{"formula": "Co3NiO8", "sg": "#166", "case": "two-dimensional (2D) nanosheet, N = 2 layers", "xc": "DFT (LDA)", "calculated band gap [eV]": 0.0}
{"formula": "chalcopyrite CdSnP2", "sg": "I-42d", "case": "Ni substituting for Cd, 25% Ni", "xc": "DFT (r2SCAN)", "calculated energy gap between occupied and unoccupied states [eV]": 0.000}
{"formula": "Cs2CdS2", "sg": "#72", "case": "neutral point defect Vac_Cd, 50-atom supercell", "xc": "DFT (r2SCAN)", "average nearest-neighbor outward relaxation at the defect site [angstrom]": 0.260, "max. displacement of host atoms [angstrom]": 0.381}
{"formula": "Rb2Na3Br5", "sg": "C2/m", "case": "neutral Br vacancy (next to 4 Na), 30-atom cell, from the pure elements", "xc": "hybrid DFT (HSE06)", "remark": "doubtful: it includes the strain energy of another functional's geometry", "E_form [eV]": 4.2}
{"formula": "Zr2AuAg(110) surface", "sg": "#99", "case": "9.8 Å thick film", "xc": "r²SCAN+SOC", "surface energy per unit area [J m⁻²]": 1.6}
{"formula": "IrRh2Pt12", "sg": "#87", "xc": "DFT (PBEsol)", "density of electronic states g(E) within roughly 0.4 eV on either side of the Fermi level [states/eV per atom]": 1.514, "ΔE_mix vs. I4/m RhPt4 and I4/m IrPt4 [meV atom⁻¹]": -1.452}
{"formula": "TiRu3Al2(010) surface", "sg": "#65", "case": "12.7 Å thick film", "xc": "OFR2", "workfunction [eV]": 4.7}
{"formula": "ScSeS", "sg": "#12", "xc": "hybrid DFT (HSE06)", "calculated band gap [eV]": 0.9}
{"formula": "RbAu2PSe4(010) surface", "sg": "#23", "case": "16.0 Å thick film", "xc": "DFT (LDA)", "ionization energy [eV]": 5.5}
{"formula": "indium(III) oxide(001) surface", "sg": "#12", "case": "13.2 Å thick film", "xc": "DFT (r2SCAN)", "electron affinity χ [eV]": 5.4, "experimental value": "In2O3 (Ia-3): electron affinity 4.5 eV"}
{"formula": "Cu2ZnO4", "sg": "#160", "case": "point defect Ga_Zn (6-fold site), substituted fraction x = 1/4", "xc": "SevenNet-0 (machine-learned potential)", "substitution energy E_sub [eV]": -2.1}
{"formula": "Y8SbAs3Te4", "sg": "#166", "case": "neutral point defect Sb_Y (next to 3 As and 3 Te), 32-atom supercell", "xc": "DFT (LDA)", "density of electronic states g(E) within roughly 0.4 eV on either side of the Fermi level [states/eV per atom]": 0.371}
{"formula": "C54 TiGe2", "sg": "Fddd", "case": "(110) surface, 6.5 Å film", "xc": "hybrid DFT (HSE06)", "remark": "doubtful: it includes the strain energy of another functional's geometry", "surface energy per unit area [J m⁻²]": 1.3}
{"formula": "Fe5Ni6Cu", "sg": "Cmmm", "xc": "PBEsol+DMFT", "largest local d moment surviving at long times in the paramagnet [Bohr magnetons]": 2.255, "largest instantaneous d-electron local moment [Bohr magnetons]": 2.584}
{"formula": "L21 ScCu2Ga(110) surface", "case": "10.8 Å thick film", "xc": "DFT (PBEsol)", "surface energy per unit area [J m⁻²]": 1.6}
{"formula": "Ni2CuAl(100) surface", "sg": "#139", "case": "9.3 Å thick film", "xc": "DFT (LDA)", "remark": "doubtful: it includes the strain energy of another functional's geometry", "surface energy per unit area [J m⁻²]": 2.4}
{"formula": "Ca2Ni4InSi3", "sg": "#115", "xc": "HSEsol", "density of electronic states g(E) within roughly 0.4 eV on either side of the Fermi level [states/eV per atom]": 0.424}
{"formula": "BaMgBiH", "sg": "#156", "case": "neutral point defect Bi_i, 32-site supercell, all Δμ = 0 relative to the elemental phases", "xc": "DFT (LDA)", "remark": "doubtful: it includes the strain energy of another functional's geometry", "E_form [eV]": 2.8}
{"formula": "MgIn9Ga2", "sg": "#123", "xc": "DFT (PBEsol)", "density of electronic states g(E) within roughly 0.4 eV on either side of the Fermi level [states/eV per atom]": 0.446}
{"formula": "RbCaCl3", "sg": "P4/mbm", "case": "(101) surface, 8.7 Å film", "xc": "DFT (r2SCAN)", "electron affinity χ [eV]": 1.9}
{"formula": "CaPt3Cu2", "sg": "P6/mmm", "case": "neutral Cu vacancy, 36-atom cell, from the pure elements", "xc": "SevenNet-l3i5 (machine-learned potential)", "E_form [eV]": 0.8}
{"formula": "Y3NiAl3Ge2(10-10) surface", "sg": "#189", "case": "6.0 Å thick film", "xc": "vdW-DF", "remark": "doubtful: it includes the strain energy of another functional's geometry", "surface energy per unit area [J m⁻²]": 1.1}
{"formula": "Au2Sn3", "sg": "#194", "case": "neutral point defect Vac_Sn (4-fold site), 40-site supercell, μ_Sn at the Sn-rich limit", "xc": "hybrid DFT (HSE06)", "remark": "doubtful: it includes the strain energy of another functional's geometry", "E_form [eV]": 0.5}
{"formula": "CaMg5Cu2", "sg": "#71", "xc": "r²SCAN-L", "density of electronic states g(E) within roughly 0.2 eV on either side of the Fermi level [states/eV per atom]": 0.479}
{"formula": "Ca5PdAu4", "case": "slab model of the (110) surface, around 8 angstroms thick, outermost gold swapped out for lithium", "xc": "HSEsol", "calculated band gap [eV]": 0.0}
{"formula": "Ti6PtSn", "sg": "#200", "case": "point defect Zn_Pt, substituted fraction x = 1/4", "xc": "hybrid DFT (HSE06)", "density of electronic states g(E) within roughly 0.4 eV on either side of the Fermi level [states/eV per atom]": 0.656}
{"formula": "ordered Hg0.875Zn0.125Te", "sg": "#38", "case": "point defect Au_Hg (site 2 of 4), substituted fraction x = 1/14", "xc": "MACE-MPA-0 (machine-learned potential)", "substitution energy E_sub [eV]": 0.2}
{"formula": "Fe3PtNi2", "sg": "P4/mmm", "case": "(110) surface, 3.6 Å film", "xc": "DFT (PBEsol)", "calculated band gap [eV]": 0.0}
{"formula": "Ta2Mo3S5Se5", "sg": "#1", "case": "point defect Bi_Mo (next to 4 S and 2 Se), substituted fraction x = 1/6", "xc": "hybrid DFT (HSE06)", "density of electronic states g(E) within roughly 0.4 eV on either side of the Fermi level [states/eV per atom]": 0.293}
{"formula": "nickel bismuthide(100) surface", "sg": "#63", "case": "7.4 Å thick film", "xc": "DFT (PBEsol)", "workfunction [eV]": 4.2}
{"formula": "SrAu2Sn2", "sg": "P4/nmm", "case": "(100) surface, 9.3 Å film", "xc": "rMS-RPBEl", "remark": "doubtful: it includes the strain energy of another functional's geometry", "surface energy per unit area [J m⁻²]": 0.6}
{"formula": "Cd3ZnS3Te", "sg": "R3m", "case": "(11-20) surface, 4.1 Å film", "xc": "hybrid DFT (HSE06)", "calculated direct band gap [eV]": 1.709}